DFT results

1. interstitial H in a non-crystalline In-Ga-Mg mixed oxide (In:Ga:Mg = 1:1:1 by moles of metal): HSE06 (relaxed in HSE06) (remark: a learned potential made the glass; not checked against measurements; leaves out levels buried in the valence band; some of its traps are shallow in r2SCAN, and may ionise in a larger cell) SD of the filled KS defect eigenvalue over sites, q = -1, OH plus trapped electron pair 0.43 eV
2. hydrogen interstitial (H_i) in amorphous In-Y oxide with In:Y = 5:1: DFT-HSE06 (remark: a learned potential made the glass; not checked against measurements; leaves out levels buried in the valence band; some of its traps are shallow in r2SCAN, and may ionise in a larger cell) SD of the filled KS defect eigenvalue over sites, q = -1, OH plus trapped electron pair 0.32 eV
3. interstitial H in amorphous In-Ta oxide (In:Ta = 5:1): DD-PBE0 (remark: a learned potential made the glass; not checked against measurements; leaves out levels buried in the valence band; some of its traps are shallow in r2SCAN, and may ionise in a larger cell) SD of the filled KS defect eigenvalue over sites, q = -1, OH plus trapped electron pair 0.25 eV
4. V_OH defect (one H inside an O vacancy) in a-In-Hf-Zn-O with In:Hf:Zn = 3:1:2: HISS (remark: a learned potential made the glass; not checked against measurements; leaves out levels buried in the valence band; some of its traps are shallow in r2SCAN, and may ionise in a larger cell) σ(occupied KS defect level) over sites, q = -1 0.48 eV
5. interstitial H in a non-crystalline In-Sn-Zn mixed oxide (In:Sn:Zn = 4:1:1 by moles of metal): DFT-HSE06 (remark: a learned potential made the glass; not checked against measurements; leaves out levels buried in the valence band; some of its traps are shallow in r2SCAN, and may ionise in a larger cell) SD of the filled KS defect eigenvalue over sites, q = -1, OH plus trapped electron pair 0.45 eV